Simulation summary

r2SCAN+rVV10+SOC run on AgYSe2 [P2_12_12_1, No. 19], (001) face, 6.8 Å film finished: ionization potential (IP) = 6.51 eV
GGA-PBEsol run on Ca4AgCuN2 [Amm2], (010) surface, 3.5 Å film finished: ionization potential (IP) = 2.60 eV
r²SCAN run on PdKH [Cmcm, No. 63], (100) face, 5.4 Å film finished: ionization potential (IP) = 2.70 eV
HISS run on CuKTe, (11-20) thin film, about 11 Å thick (on the ordered crystal's own axes), with Na for the outermost K finished: ionization potential (IP) = 5.29 eV
HISS run on AlGa2BAs4 [Cm, No. 8], (010) face, 7.7 Å film finished: ionization potential (IP) = 5.76 eV
HSE06 run on barium titanate [P2_1/m, No. 11], (001) face, 6.3 Å film finished: ionization potential (IP) = 6.10 eV
GGA-PBEsol run on PtTl2Cl4Br2 [I4/mmm, No. 139], (101) face, 17.1 Å film finished: ionization potential (IP) = 6.53 eV
WC run on silicon [P2_1/m, No. 11], (001) face, 15.7 Å film, hydrogen-capped finished: ionization potential (IP) = 4.22 eV
HSEsol run on LiAlH4 [I41/a], (001) surface, 7.8 Å film finished: ionization potential (IP) = 7.25 eV
HISS+SOC run on RbSiH3 [P21/m], (001) surface, 13.2 Å film finished: ionization potential (IP) = 4.98 eV
LDA run on Pb3Sn3SeTe5 [P2/m], (110) surface, 7.7 Å film finished: ionization potential (IP) = 4.98 eV
r²SCAN run on ordered Ba0.8Ca0.2Te [R-3m, No. 166], (11-20) face, 7.2 Å film finished: ionization potential (IP) = 3.82 eV
HISS run on Zn3BeSe4 [R3m, No. 160], (11-20) face, 9.7 Å film finished: ionization potential (IP) = 6.68 eV
HISS run on copper indium sulfide [Pna2_1, No. 33], (010) face, 7.7 Å film finished: ionization potential (IP) = 6.35 eV [experiment: CuInS2 (I-42d): ionisation energy = 5.05 eV]
HSE06 run on Pb2SnSSe2 [P-3m1], (11-20) surface, 8.5 Å film finished: ionization potential (IP) = 4.65 eV
HSE06 run on ordered GeSe0.5Te0.5 [Pmc2_1, No. 26], 2D sheet, 3 layers (remark: doubtful: the cells may differ in a second way, such as a distortion that only some of them made, so their differences needn't come from the stated change) finished: ionization potential (IP) = 4.15 eV